Calculated properties

Sr2ScO3Cl (space group P4/nmm), neutral V_Cl, 28-atom cell
functional: r2SCAN meta-GGA
average outward displacement of the defect's nearest neighbors: -0.011 Å
maximum host-atom displacement Δr_max: 0.035 Å

BaMg2PtAu (space group I4mm), neutral Pt_Au, 25-atom cell
functional: r2SCAN meta-GGA
average outward displacement of the defect's nearest neighbors: -0.068 Å
maximum host-atom displacement Δr_max: 0.071 Å

Al3P2As (space group P-4m2), neutral V_Al (site 2 of 4), 48-atom cell
functional: r2SCAN meta-GGA
remark: doubtful: the cell, or its vacuum, may be too small for this result
average outward displacement of the defect's nearest neighbors: 0.406 Å
maximum host-atom displacement Δr_max: 0.862 Å

MgScAu2 (space group Fm-3m), neutral V_Mg, 64-atom cell
functional: r2SCAN meta-GGA
average outward displacement of the defect's nearest neighbors: 0.008 Å
maximum host-atom displacement Δr_max: 0.046 Å